{"formula": "amorphous AlN", "case": "reaction Al-N + NH3 → Al-NH2 + H-N of one molecule with one Al-N bond, at one 2.06 Å bond picked as typical, with the attacked Al bonded to 4 N, and the leaving N to 5 Al at angles of 90°, 96°, 110° and 154° to the bond", "xc": "PBE0-D3(BJ) on r2SCAN+rVV10 geometries", "remark": "a learned potential made the glass; the molecule falls apart with no barrier", "calculated Γ–Γ gap of the periodic cell in the product configuration [eV]": 4.37}
{"formula": "gas-phase dissociative ionization e⁻ + HfMeF2 → HfF2 + CH3⁺ + 2 e⁻", "xc": "r2SCAN-D4//ωB97X-D3(BJ)", "remark": "not checked against measurements; the spin-orbit correction may lower a closed shell slightly too much", "0 K thermochemical limit for the reaction [eV]": 13.25}
{"formula": "dissociative attachment process e + AsHBr2 → H⁻ + AsBr2 in the gas phase", "xc": "ωB97M-V//ωB97X-D3(BJ)", "remark": "not checked against measurements", "0 K thermochemical limit for the reaction [eV]": 1.97}
{"formula": "freestanding anatase (I41/amd) TiO2 (110) slab with 13 cation layers", "case": "zero adsorbate coverage", "xc": "HSE06 on r2SCAN+rVV10 geometries", "remark": "this method missed its lab check; the k-mesh can miss a band edge", "ionization energy (IE) from the bulk VBM to the mean vacuum level of the two faces [eV]": 8.04}